DFT results

formula	symmetry	system	functional	remark	result
Ga2SSeTe	-	sheet	PBE	doubtful	work function 5.39 eV
W2NiCuAl4	P4/mmm	(001) in-plane biaxial strain of +0.8%	PET-OMat-S (machine-learned potential)	-	E_strained − E_unstrained 1.730 meV/atom; mean in-plane stress (negative in compression) 2.324 GPa
ordered Hg0.25Zn0.75S	P3m1	(0001) in-plane biaxial strain of -1.5%	LDA	-	hole effective mass mh* harmonically averaged over directions 0.375 m0
YMn2Ge2C	P4/mmm	-	PBE	-	average volume per atom 14.0 Å3/atom